| formula | space group | method | B$_0$ [GPa] |
|---|---|---|---|
| Zn$_2$SSe | R3m, #160 | PBE+D3 | 68 |